Computed values

formula & case & functional & remark & result \\
\hline
ZnO (P63mc) with Ge on 2.78% of the Zn sites (1.2×10²¹ cm⁻³) & periodic array of neutral dopants, at the undoped r2SCAN lattice, no spin-orbit coupling & TASK on r2SCAN geometries & the same calculation in HSE06 missed its lab check & BM shift (undoped host, RBA, same electron density n) 1.836 eV; Drude effective mass of the dopant-free host with as many conduction electrons, modelled with rigid bands 0.543 mₑ; rigid-band unscreened plasma energy of the pristine host at equal electron density 2.44 eV \\
germanium (space group Fd-3m) with a substitutional antimony concentration of 1.4×10²¹ atoms/cm³ (3.12 at.%) & periodic array of neutral dopants, at the undoped r2SCAN lattice, no spin-orbit coupling, conduction band edge taken at L & LAK on r2SCAN geometries & the same calculation in HSE06 missed its lab check & BM shift (undoped host, RBA, same electron density n) 0.486 eV; Drude effective mass of the dopant-free host with as many conduction electrons, modelled with rigid bands 0.215 mₑ; rigid-band unscreened plasma energy of the pristine host at equal electron density 2.96 eV \\
GaN (P63mc) with Be on 6.25% of the Ga sites (2.7×10²¹ cm⁻³) & periodic array of neutral dopants, at the undoped r2SCAN lattice, no spin-orbit coupling & HSE06 on r2SCAN geometries & this method missed its lab check; the Fermi level is uncertain & absorption-edge blueshift 0.390 eV \\
tungsten-doped R3m InGaZnO4 with a dopant concentration of 3.1×10²¹ cm⁻³ (25% of the gallium sites) & crystal with Ga and Zn in separate layers, periodic array of neutral dopants, at the undoped r2SCAN lattice, site symmetry m, no spin-orbit coupling & TASK on r2SCAN geometries & the same calculation in HSE06 missed its lab check; another form is close in energy, and other methods may prefer it; dopant states pin the Fermi level, so the carrier count is an estimate & BM shift (undoped host, RBA, same electron density n) 0.721 eV; Drude effective mass of the dopant-free host with as many conduction electrons, modelled with rigid bands 0.369 mₑ; rigid-band unscreened plasma energy of the pristine host at equal electron density 1.35 eV \\